Computed values

An O atom (bonded to 1 In and 3 Zn; to 2 In and 2 Zn without the defect; 1.85 Å from the defect) at interstitial H (charge -1; as a hydroxyl; nearest metals Zn at 2.3 Å, Zn at 2.5 Å, Zn at 2.5 Å, Zn at 2.5 Å and In at 2.8 Å) in amorphous In-Zn oxide (In:Zn = 1:5) was studied in r2SCAN meta-GGA (remark: such values missed their lab check; a learned potential made the glass; it may ionize in a larger cell; metals trap two of the electrons, and in HSE06 such forms are almost never as stable as charge +1; includes a lasting rearrangement of the glass), where its NQCC C_Q for ¹⁷O equals 2.84 MHz and its EFG asymmetry parameter η equals 0.16.
Within transition-state theory on RPBE//r2SCAN+rVV10, the etch step (*GeH)(*Si)2Si(OH) + HF(g) → (*Si)2SiF(OH) + *GeH2 (HF breaking the Si-Ge dimer bond) on Si0.5Ge0.5(100), with OH on each dimer's Si and H on its Ge, on alternate sides of the row (at a site where one Si atom starts bonded to O at 1.66, Si at 2.35, Si at 2.37, Ge at 2.47 Å, 1.22 nm² cell) (remark: r2SCAN+rVV10 missed its lab check on barriers; one random arrangement of the alloy) is found to have a log10 of the reaction rate per free site (s⁻¹) from the gas at 1 Torr and 250 °C of -8.8, a log10 of the reaction rate per free site (s⁻¹) from the gas at 1 Torr and 600 °C of -4.0, a common logarithm of the elementary-step rate constant in s⁻¹ at 25 °C, referenced to the adsorbed state of -12.3 and a common logarithm of the elementary-step rate constant in s⁻¹ at 250 °C, referenced to the adsorbed state of -1.5.
a short-circuited capacitor of orthorhombic Pca2_1 Hf0.5Zr0.5O2(001) with ZrN(001) electrodes (8 cation monolayers, chemically ordered, rocksalt ZrN epitaxially strained to the ferroelectric, atomically sharp interfaces, monodomain, P referenced to the Fm-3m fluorite phase) was studied in r2SCAN+rVV10 (remark: not checked against measurements), where its out-of-plane polarization at the film center normalized to the bulk value equals 99 %.
The reaction O-GaEt2* + O3 → O-GaEt(OOOEt)* (oxidant's insertion; following O-H* + GaEt3 → O-GaEt2* + C2H6; the grafted Ga is bonded to one O and one OH of the surface) on α-cristobalite SiO2(101) with 4.9 single silanols per nm² (1.63 nm² cell) was studied in HSE06-D3(BJ)//r2SCAN+rVV10 (remark: not checked against measurements; a barrierless path may exist; a higher saddle may lie on the way; one determinant describes ozone poorly; the saddle covers only a later part of the step; the saddle covers only part of the step), where its reverse barrier equals 2.42 eV.
Al on La's site next to a vacancy of O in hexagonal La2O3 [P-3m1] (charge +1, spin 1/2, on the O site with 6 La at a mean 2.73 Å, about Cs symmetry) was studied in HSE06 hybrid DFT, where its total spin-up minus spin-down population of the Al atoms equals 0.01 electrons, its total spin-up minus spin-down population of the La atoms equals 0.70 electrons and its total spin-up minus spin-down population of the O atoms equals 0.29 electrons.
A nearest-neighbor Ca_Al–Y_Al pair in wurtzite aluminum nitride (charge +1, spin 1, about Cs symmetry, nucleus: Y with 5 N at 2.13 to 2.96 Å, part of the defect, 4.67 Å from the atom with the most spin) was studied in HSE06 hybrid DFT (remark: the isotropic part lacks core polarization), where its ⁸⁹Y principal hyperfine coupling constant (smallest in magnitude) equals 0.03 MHz, its ⁸⁹Y principal hyperfine coupling constant (intermediate in magnitude) equals 0.18 MHz and its yttrium-89 principal hyperfine coupling of greatest magnitude equals 0.22 MHz.
Within r2SCAN meta-GGA, the S_i defect in pentatitanium trisilicide [P63/mcm, No. 193] (1 bar S2 atmosphere, in the absence of compound formation) (remark: not checked against measurements; beyond the dilute limit, so only a formal value) is found to have a log10 of the sulfur solubility (atoms per host atom) at 100 °C of 44.0, a log10 of the sulfur solubility (atoms per host atom) at 400 °C of 21.7 and a log10 of the sulfur solubility (atoms per host atom) at 800 °C of 11.5.
The B_N defect in boron nitride [F-43m, No. 216] (charge 0, spin 1, about Cs symmetry, nucleus: N with 4 B at 1.55 to 1.58 Å, 2.6 Å from the atom with the most spin, mean of 2 alike) was studied in DD-PBE0 on HSE06 geometries (remark: the ground state is unsure), where its isotropic part of the nitrogen-14 hyperfine tensor equals 3.90 MHz, its nitrogen-14 anisotropic hyperfine parameter (A∥ − a)/2 equals 1.49 MHz, its quadrupolar coupling constant CQ for nitrogen-14 equals -0.25 MHz and its atomic spin population (Voronoi partitioning) equals 0.045 electrons.
H2F3⁻-mediated Si–N bond breaking in the Si(NHSiH3)F2-NHSiH3 cluster model of silicon nitride in water (associative pathway, 3 additional explicit waters, etchant concentration 1 mol/L) was studied in ωB97M-V/SMD//B3LYP-D4 (remark: this method missed its lab check), where its G(reactant complex) − G(separated reactants) at 25 °C equals 27.0 kJ/mol, its ΔG at 25 °C from the separated reactants to the first transition state (Si–F bond formation with hydrogen transfer) equals 41.1 kJ/mol, its ΔG of the first intermediate (adduct) vs. separated reactants at 25 °C equals 3.3 kJ/mol, its ΔG(TS2, 2 H transfers) vs. separated reactants at 25 °C equals 8.4 kJ/mol, its relative Gibbs energy of the adduct INT2 (25 °C, separated reactants as zero) equals -10.5 kJ/mol and its G_rel of TS3 (Si–F formation + H transfer, 25 °C, zero at isolated reactants) equals 3.0 kJ/mol.
An ordered alloy with Cd on 1 of 16 W sites in W [Im-3m] (neutral W15Cd cell of symmetry Pm-3m, in tension along [100], other stresses relaxed) was studied in r2SCAN meta-GGA, where its interatomic distance for the most elongated W–W neighbor pair under 12.5% tensile strain equals 3.707 angstrom, its interatomic distance for the most elongated W–W neighbor pair under 15% tensile strain equals 3.805 angstrom, its interatomic distance for the most elongated W–W neighbor pair under 17.5% tensile strain equals 3.896 angstrom, its interatomic distance for the most elongated W–W neighbor pair under 18.8% tensile strain equals 3.926 angstrom and its interatomic distance for the most elongated W–W neighbor pair under 20% tensile strain equals 3.923 angstrom.
The reaction La(PF3)2* + 3 Cl* → La vacancy + LaCl3(PF3)2(g) at a top La atom (originally bonded to 8 Cl) on LaCl3(10-10) (1.96 nm² cell) was studied in RPBE//r2SCAN+rVV10 (remark: not checked against measurements; a state may be metastable), where its energy required for desorption of the etch product equals 0.73 eV.
gaseous Ta(O)H(OiPr)2 (name: hydridodiisopropoxooxotantalum) was studied in G0W0@ωB97X-D3(BJ)//ωB97X-D3(BJ) (remark: not checked against measurements), where its IE of occupied level 19, numbered from the top with degenerate levels merged equals 26.3 eV and its IE of occupied level 20, numbered from the top with degenerate levels merged equals 30.6 eV.
Within r2SCAN-D4/SMD//B3LYP-D4, the aqueous oxidation of the In-P bond of In(OH)2(H2O)-PH2 (a cluster model of InP) by H2O2 (2 further explicit waters, etchant at 1 mol/L, multistep oxidation) (remark: this method missed its lab check; includes the metal's uptake of water; the metal may hold too few waters) is found to have a G(reactant complex) − G(separated reactants) at 25 °C of -23.4 kJ/mol, a Gibbs energy of the first transition state relative to the separated reactants (P-O forms, O-O breaks and H transfer, 25 °C) of 49.1 kJ/mol, a Gibbs energy of the first intermediate relative to the separated reactants, with the bond whole and no new group other than water on the metal after the oxidant has split, 25 °C of -329.9 kJ/mol, a Gibbs energy of the second intermediate relative to the separated reactants (with the bond whole and a new group other than water on the metal after the oxidant has split, 25 °C) of -337.4 kJ/mol, a relative free energy of TS3 (2 H transfers, 25 °C, isolated reactants = 0) of -321.8 kJ/mol and a Gibbs energy of the third intermediate relative to the separated reactants (with the bond whole and a new group other than water on the metal after the oxidant has split, 25 °C) of -334.7 kJ/mol.
SiHMe3 adsorbed on bare Pd(111) (coverage 0.95 per nm², intact) was studied in r2SCAN+rVV10 (remark: this method missed its lab check; at best metastable, as a reacted form is lower in r2SCAN+rVV10), where its adsorption energy E_ads (negative = exothermic) equals -0.72 eV.
Within DFT (PBEsol), H diffusion along the Σ11 (113)[1-10] symmetric tilt grain boundary in fcc Cu (remark: the same calculation in r2SCAN missed its lab check) is found to have a H interstitial migration barrier along [1-10] of 0.34 eV and a H interstitial migration barrier along [33-2] of 0.38 eV.
Within r2SCAN meta-GGA, Ni3Al [Pm-3m] (L12 structure, in shear on (111) along [11-2], other stresses relaxed) (remark: the same calculation in PBEsol missed its lab check; in PBEsol an instability sets in before the peak) is found to have an ideal shear strength τ_max (first peak of true stress vs. strain) of 5.62 GPa.
The Cr_Ga defect in CuAu-I ordered In0.5Ga0.5As (net spin moment: 3 μB for charge 0, 4 μB for charge -1) was studied in DD-r2SCAN, where its trap level Et − Ev (0/-1) equals 0.53 eV and its trap depth Ec − Et (0/-1) equals 0.12 eV.
Within binary-encounter-Bethe (BEB) theory on G0W0 levels//ωB97X-D3(BJ), gaseous BMe(OMe)2 (name: dimethoxy(methyl)borane) (remark: not checked against measurements) is found to have an electron-impact TICS at 12 eV of 0.131 Å², an electron-impact TICS at 15 eV of 1.21 Å², an electron-impact TICS at 20 eV of 4.20 Å², an electron-impact TICS at 30 eV of 8.92 Å², an electron-impact TICS at 50 eV of 13.1 Å² and an electron-impact TICS at 70 eV of 14.2 Å².
(CH3)3CNH2 adsorbed on the (110) face of molybdenum with an existing adlayer of 2.3 acac/nm² (1.75 nm² cell, acac: acetylacetonate) was studied in optB88-vdW//rev-vdW-DF2 (remark: the same calculation in rev-vdW-DF2 missed its lab check on clean surfaces; the layer has a lower arrangement that the search missed), where its E_ads (negative if bound) equals -1.00 eV.
a near-interface V_N–H defect in the Al2O3/GaN(0001) stack (d = 1.5 Å into GaN, interface 1: Ga-polar GaN(0001)/Al2O3) was studied in r2SCAN meta-GGA (remark: one site in one model; the defect moves or rebonds away from this site; includes a wider rearrangement of the stack; the passivant doesn't stay bonded at the defect; its depth differs with its charge; not checked against measurements), where its ΔE_rxn for passivation at EF = (EC + EV)/2 of GaN (molecular H2 reservoir, negative = exothermic) equals 0.25 eV.
The reaction Y* + 3 F* + 3 H2(g) → Y vacancy + YH3(g) + 3 HF(g) at a top Y atom (originally bonded to 3 O and 3 F) on fluorinated (111) surface of cubic bixbyite Y2O3, 3.1 F atoms/nm² (1.94 nm^2 surface supercell) was studied in rev-vdW-DF2//r2SCAN+rVV10 (remark: r2SCAN+rVV10 missed its lab check on which materials etch), where its ΔE_rxn per atom removed (overall reaction) equals 15.26 eV.
A Hf atom (bonded to 7 O at 2.05 to 2.40 Å and 1 F at 2.69 Å; bonded to the added F; 3.2 Å into the monoclinic HfO2(010) from the electrode's outer plane) at interstitial F (0.6 Å outside the electrode's outer plane) in a stack of MIM structure with a monoclinic HfO2(010) dielectric, TiN(001) electrodes and 7.5 × 10¹⁴ cm⁻² of excess O was studied in PBEsol ΔSCF on r2SCAN geometries (remark: atoms' shifts narrowly missed their lab check; one small model of the interface; includes a wider rearrangement of the stack; atoms move off their sites; the shift's zero is unsure by a few tenths of an eV; the frozen core made Hf's shifts 21% too large in test molecules), where its Hf 4f core-level shift relative to the mean binding energy 3 to 5.5 Å from the metal in defect-free monoclinic HfO2(010) equals -0.12 eV, its Hf 4f ΔBE, initial-state part (ref. mean line 3–5.5 Å from the metal in defect-free m-HfO2(010)) equals -0.07 eV and its final-state term of ΔEB(Hf 4f) relative to the mean EB at 3–5.5 Å from the metal in defect-free monoclinic HfO2(010) equals -0.05 eV.
Ge3N4 [P63/m] (β-Si3N4-type structure, in tension along [10-10], other stresses relaxed) was studied in r2SCAN meta-GGA (remark: this method missed its lab check), where its σ_ideal/E equals 0.211.
An O atom (bonded to 4 In; 3.43 Å from the defect) at interstitial H (charge -1; as a hydroxyl; nearest metals Zn at 2.2 Å, In at 2.3 Å, In at 2.6 Å, In at 2.8 Å and In at 3.4 Å) in amorphous In-Zn mixed oxide with a molar In-to-Zn ratio of 5:1 was studied in r2SCAN meta-GGA (remark: not checked against measurements; a learned potential made the glass; it may ionize in a larger cell; metals trap two of the electrons, and in HSE06 such forms are almost never as stable as charge +1; without the cell's charged background, about 0.2 eV higher per unit of positive charge; with the core hole its sign may differ), where its initial-state O 1s binding energy relative to the average for oxygen in the defect-free film equals -0.01 eV and its initial-state O 1s core-level shift (CLS) from the same atom's binding energy in the pristine structure equals 0.04 eV.